First-principles data

Task: estimate the PBEsol result for W3IrPt2 (space group P4/mmm) (on the lattice of Nb3IrPt2).
Answer: ρ(300 K) 37.3 μΩ-cm

Task: estimate the Stillinger-Weber (force field) result for HgTe (space group P4₂/mnm) (+0.5% biaxial strain in the (001) plane).
Answer: minimum optical phonon frequency ω_min at the Γ point (imaginary modes negative) 16.42 cm⁻¹

Q: What does PET-OMAD-S (machine-learned potential) give for CdSnS₂ (space group P4/mmm)?
A: The volume per atom is 21.5 Å3/atom.

Q: What does r²SCAN+D4 give for AgAlSiS4 (space group I-4) (-0.5% biaxial strain in the (001) plane)?
A: The minimum optical phonon frequency ω_min at the Γ point (imaginary modes negative) is 65.80 cm⁻¹, the ⟨ε_∞⟩ is 5.023, the orientationally averaged refractive index in the long-wavelength limit is 2.241 and the extraordinary minus ordinary refractive index is -0.008.

Task: estimate the PBEsol result for Be3ZnSe4 (space group P-43m).
Answer: ω_max(Γ) of the simulation cell 554.3 cm⁻¹ and formation energy referenced to the F4̄3m phases of ZnSe and BeSe 23.21 meV per atom

Q: What does PBEsol give for GaAl₂P₂Sb (space group I4̄m2) (at 2 GPa) (remark: without LO-TO splitting)?
A: The maximum zone-center phonon frequency (no LO-TO splitting) is 423 cm⁻¹.

Task: estimate the PET-MAD-S 1.6 (machine-learned potential) result for Ti₄BN₃ (space group Pm3̄m).
Answer: minimum optical phonon frequency ω_min at the Γ point (imaginary modes negative) 236.0 cm⁻¹

Task: estimate the r²SCAN+SOC result for Au6LiAg (space group Cmmm).
Answer: volume per atom 16.8 Å3/atom

Task: estimate the PET-MAD-S 1.6 (machine-learned potential) result for MgCdZnO3 (space group P3m1) (at 15 GPa).
Answer: volume per atom 11.9 Å3/atom

Q: What does vdW-DF3-opt1 give for La2Y4SnSiC2 (space group I4/mmm)?
A: The volume per atom is 23.9 Å3/atom.

Q: What does BEEF-vdW give for ScFeIn (space group I4mm)?
A: The total magnetic moment per atom is 0.36 μB/atom.

Q: What does PET-OMat-S (machine-learned potential) give for AgAlGeSe4 (space group I-4) (remark: without LO-TO splitting)?
A: The maximum zone-center phonon frequency (no LO-TO splitting) is 347 cm⁻¹.

Task: estimate the HSE06 result for CdZn₃Se₂Te₂ (space group R3m) (+2.25% uniaxial strain along [11-20]).
Answer: volume per atom 27.7 Å3/atom

Q: What does PBEsol+U give for rhombohedral BaTiO₃ (+0.8% biaxial strain in the (0001) plane) (remark: doubtful)?
A: The calculated smallest direct gap is 2.118 eV.
In the lab, unstrained BaTiO3 (tetragonal, P4mm) shows a smallest direct gap of 3.13 eV (single crystal, 298 K, from k^2 extrapolation, optical absorption edge).

Task: estimate the r2SCAN result for Mg₂LaCu₂ (space group I4/mmm).
Answer: ρλ along the c-axis 10.58 10⁻¹⁶ Ω m²

Task: estimate the r²SCAN-L result for L12 Ni₃Ge (space group Pm3̄m) (+1.6% uniaxial strain along [111]).
Answer: density of states within about 0.2 eV of the Fermi energy 0.623 states/eV per atom, mean carrier speed at the Fermi energy 1.428 10⁵ m/s, total energy per atom referenced to zero strain 2.417 meV per atom and uniaxial stress (+ tensile, − compressive) 4.247 GPa

Q: What does LDA give for NiSe₂ (space group P3̄m1) (-1.2% biaxial strain in the (0001) plane)?
A: The density of states within about 0.2 eV of the Fermi energy is 0.508 states/eV per atom and the mean carrier speed at the Fermi energy is 4.974 10⁵ m/s.

Q: What does r2SCAN give for spinel CdIn₂O₄ (space group Fd3̄m) (-1.2% biaxial strain in the (111) plane)?
A: The total energy per atom referenced to zero strain is 3.095 meV per atom and the mean biaxial stress (tension positive) is -2.999 GPa.

Q: What does vdW-DF2 give for ZnO (space group F-43m) (-0.8% biaxial strain in the (110) plane)?
A: The calculated band gap E_g is 0.62 eV.
Experimentally, unstrained ZnO (zinc blende, F-43m) has a band gap of 3.27 eV.

Task: estimate the PBEsol result for Hf₂ZrVN₂ (space group Pm).
Answer: volume per atom 14.0 Å3/atom

Q: What does PBEsol give for Pt₂Ge₃SeTe₄ (space group Imm2)?
A: The Debye temperature Θ_D from the average sound velocity is 228.7 K.

Q: What does rVV10 give for PdTeSe₄ (space group C2/m)?
A: The calculated band gap E_g is 0.00 eV.

Task: estimate the r2SCAN result for La2Ni3Ga (space group P-6m2).
Answer: volume per atom 20.2 Å3/atom

Q: What does HSE06+D3 give for CaClAt (space group P4/nmm)?
A: The ω_max(Γ) of the simulation cell is 240.9 cm⁻¹.

Q: What does r²SCAN+SOC give for BeMgSi2As4 (space group I-42m)?
A: The calculated band gap E_g is 0.63 eV.

Q: What does HSE06+D3(BJ) give for In₃N₂ (space group R3̄m)?
A: The formation energy from the elements is 0.21 eV per atom.

Task: estimate the r2SCAN result for ScRhGa₅ (space group P4/mmm).
Answer: density of states within about 0.2 eV of the Fermi energy 0.269 states/eV per atom

Task: estimate the PBEsol result for NiZnAs (space group P4/nmm).
Answer: single-crystal elastic constant C33 242.5 GPa, single-crystal elastic constant C44 46.35 GPa, isotropically averaged Drude plasma energy 4.970 eV, bare in-plane plasma frequency ω_p,ab 5.027 eV, ω_p ∥ c 4.856 eV and direction-averaged ρλ 11.40 10⁻¹⁶ Ω m²

Q: What does HSE06+BSE give for BeZn2Te3 (space group Imm2)?
A: The n_BSE(589 nm) is 3.232.

Task: estimate the HSE06 result for Ba₂CN₂F₂ (space group P3̄m1) (on the lattice of Sr2CN2F2).
Answer: calculated smallest direct gap 5.431 eV

Task: estimate the PET-OMat-S (machine-learned potential) result for Ta2Mo (space group P4/nmm).
Answer: minimum optical phonon frequency ω_min at the Γ point (imaginary modes negative) 66.84 cm⁻¹

Q: What does r2SCAN give for Ba₂SrCaBi₂Br₂ (space group R3m)?
A: The ⟨ε_∞⟩ is 5.521, the orientationally averaged refractive index in the long-wavelength limit is 2.350 and the extraordinary minus ordinary refractive index is -0.151.